Simulation summary

When the recoil ejection of H2O from the surface of non-crystalline SiO₂ with free OH, rearranged, then with added HCl at an areal density of 2.8 nm⁻² (centre-of-mass kick of H₂O away from the surface along its normal, not covalently bonded, O lying 0.83 Å below the highest atom, 1.45 nm² cell, 0 K) is calculated with DFT (r2SCAN) (remark: a learned potential made the glass), the pre-kick mean O-H bond length in the group is 0.97 angstrom, the O-H distance at its nearest contact with the surface (before the kick) is 1.50 Å, the Q_Bader(group) before recoil is 0.04 e and the initial Bader charge of the O recoil atom is -1.30 e.